First-principles data

crystal  space group  case  theory  remark  result
CdI2-type vanadium ditelluride  -  -  HSEsol  -  magnetization M 0.49 μ_B/atom
Ag2As2S7  C2/m  -  r²SCAN  -  formation energy from the elements 0.18 eV atom⁻¹
C14H12O8S4  P-1  +3.6% uniaxial strain along [100]  r2SCAN+D3(BJ)  doubtful  harmonic average of the effective mass of holes over crystal directions 2.304 m0
AlGaPd2Cd4  P-6m2  on the lattice of Mg4Pd2GaAl  r²SCAN  -  mean distance to the closest neighbouring atom 2.680 angstrom; mean bond length between the Cd site and its 11 nearest neighbours 2.908 angstrom
CuHf6TeSe  P-6  -  SevenNet-l3i5 (machine-learned potential)  -  K0 105 GPa
PdCN2  P6_3/mmc  -  HSE  doubtful: a missing or small moment may come from starting with too little spin, or none  D(E) averaged from about 0.4 eV below to about 0.4 eV above EF 0.131 states/eV per atom
Ag2BaSiSe2Te2  Fmm2  +2% uniaxial strain along [001]  GGA-PBEsol  -  strain energy per atom 0.723 meV atom⁻¹; uniaxial stress (tension positive) 0.429 GPa
Ti4NbW3Cu4  P-1  at 5 GPa  GGA-PBEsol  -  volume 14.1 A^3/atom
WMoRu5Ag  Amm2  -  WC  doubtful: it includes the strain energy of another functional's geometry  formation energy from the elements 0.12 eV atom⁻¹
AlAuAg2  P4/mmm  -  MS1  -  formation energy from the elements -0.13 eV atom⁻¹
Al3Ga3Sb2PAs3  Cm  -1.5% uniaxial strain along [100]  SCAN  -  harmonic average of the effective mass of holes over crystal directions 0.167 m0
RbCoGaF6  P-31m  -  MACE-MPA-0 (machine-learned potential)  -  transverse sound velocity vt of the polycrystalline aggregate 1.890 km s⁻¹; θD from the mean sound velocity 241.4 K
HgMgBa2As4  I-4m2  -  AM05  doubtful: it includes the strain energy of another functional's geometry  formation energy from the elements -0.80 eV atom⁻¹
Ga2ZnCo9  P4/mmm  -3% biaxial strain in the (001) plane  r²SCAN  -  magnetization M 1.14 μ_B/atom
Pt3Cu5  Cmmm  -  EAM (force field)  -  lowest Γ-point phonon frequency excluding acoustic modes (imaginary reported as negative) 62.60 cm-1
SrSnF6  R-3m  -  LDA  doubtful: the cell is unstable against strain in DFT  elastic modulus C44 24.26 GPa; ν (Hill average) 0.349; aggregate compressional wave velocity VP 5.098 km s⁻¹; transverse sound velocity vt of the polycrystalline aggregate 2.455 km s⁻¹; θD from the mean sound velocity 351.6 K
Al2Mg2Se5  P-3m1  at 1 GPa  SCAN+rVV10  -  volume 22.5 A^3/atom
Nb2PtAl3  R-3m  -  r²SCAN  -  mass per unit volume 8.168 g/cc; mean distance to the closest neighbouring atom 2.647 angstrom; unit cell dimension a 5.179 angstrom; c-axis length 12.13 angstrom; mean bond length between the Nb site and its 16 nearest neighbours 3.026 angstrom
ZnCu3Ni4  I4/mmm  -  r²SCAN  -  unit cell dimension a 3.976 angstrom; c-axis length 11.22 angstrom; mass per unit volume 9.190 g/cc; mean distance to the closest neighbouring atom 2.424 angstrom; minimum first-shell coordination distance d_min of Ni 2.419 angstrom; longest Ni–X distance (X = first-shell neighbor) 2.439 angstrom
Ti2HfTe6  P-31m  P-31m order with 67% unlike pairs  rev-vdW-DF2  -  calculated Eg 0.00 eV
Cu2AgNi  P2/m  +2% biaxial strain in the (100) plane, other dimensions held  EAM (force field)  -  strain energy per atom 8.063 meV atom⁻¹; average in-plane stress (σxx + σyy)/2 (tensile > 0) 4.666 GPa
MoHfO5  Amm2  at 2 GPa  GGA-PBEsol  -  D(E) averaged from about 0.2 eV below to about 0.2 eV above EF 0.373 states/eV per atom
LiTi3O6  Cm  -  MACE-MPA-0 (machine-learned potential)  -  formation energy from the elements -3.03 eV atom⁻¹
ZrTiPd2Si4  Pm  -1.5% biaxial strain in the (001) plane  r²SCAN  -  longest Ti–X distance (X = first-shell neighbor) 2.947 angstrom; relative change in the (001) interplanar spacing 2.741 %